PBE+D3(BJ) gives a two-dimensional crystal of Sb4Se3Te3 in Pm, No. 6 (3-layer) (remark: doubtful) an E_vac − E_CBM of 4.9 eV.
MACE-MPA-0+D3(BJ) (machine-learned potential) predicts that Mg2CdZnO4 in R3m has a K0 of 161 GPa.
r²SCAN gives HfTiGeSi3(100) in C2, No. 5 (4.3 Å thick layer) a DOS near EF (about ±0.2 eV) of 0.487 states/eV per atom.
PBE+D3(BJ) predicts that a neutral missing K atom (next to 3 Br and 3 Cl) in K3Cl2Br in P-6m2, No. 187 (periodic cell with 24 atoms) has a net spin magnetisation per cell of 1 Bohr magnetons and a largest atomic spin magnetic moment of 0.243 Bohr magnetons.
GGA-PBEsol predicts that V2SbTeS in P2_1/m, No. 11 has a cell parameter a of 6.592 angstrom, a length of lattice vector b of 3.310 angstrom, a c lattice constant of 9.030 angstrom and a conventional unit-cell parameter β of 106.8 deg.
DFT-LDA gives a neutral In-on-Al antisite (site 4 of 6) in InAl6P7 in Cm (42-atom cell, from the pure elements) (remark: doubtful: it includes the strain energy of another functional's geometry) a formation enthalpy of 0.7 eV.
GGA-PBE gives Zr3TaC4 in Pm-3m, No. 221 (remark: doubtful: it includes the strain energy of another functional's geometry) an enthalpy of mixing ΔH_mix from the Fm-3m end members ZrC and TaC of -14.69 meV atom⁻¹.
GGA-PBEsol predicts that PtPd2Bi3 in R-3c, No. 167 has a cell parameter a of 7.447 angstrom, a c lattice constant of 16.70 angstrom, a mass per unit volume of 12.86 g/cm3, an average distance from each atom to its closest neighbor of 2.810 angstrom and an average nearest-neighbor distance around Pt (CN = 8) of 2.833 angstrom.
rev-vdW-DF2 gives a two-dimensional crystal of α-TiCl3 (2-layer) a cleavage energy of 0.2 J m⁻².
When Cu (Fm-3m) is measured, the mean surface energy is 1.65 J/m² (solid-vapor). MACE-MPA-0 (machine-learned potential) predicts that hcp Cu(0001) (8.3 Å thick layer) has a specific surface energy of 1.2 J m⁻².
Measurements on TiO2 (rutile, P42/mnm) find a mean surface energy of 2.2 J/m² (surface enthalpy). GGA-PBEsol gives the (001) surface of baddeleyite-type TiO2 in P21/c (7.4 Å film) a specific surface energy of 0.9 J m⁻².
GGA-PBEsol gives Ag2NiSn in P4/nmm, No. 129 an atomic volume of 16 Å^3/atom.
GGA-PBEsol predicts that the (111) face of diamond (C) (slab thickness 8.2 Å, H-passivated) has a slab thickness between the outermost non-H nuclei of 6.627 angstrom and a shortest distance between non-H atoms of 1.530 angstrom.
GGA-PBEsol gives PtNiGeSi(100) in Pmn2_1, No. 31 (3.5 Å thick layer) a DOS near EF (about ±0.2 eV) of 0.634 states/eV per atom.
Experiment gives Ag (Fm-3m) a mean surface energy of 1.14 J/m². DFT-LDA gives Ag(001) (6.1 Å thick layer) (remark: doubtful: it includes the strain energy of another functional's geometry) a specific surface energy of 1.3 J m⁻².
HSE06@PBE predicts that Cs2NaBr3(11-20) in P-3m1, No. 164 (9.5 Å thick layer) has a calculated minimum direct energy gap of 4.975 eV.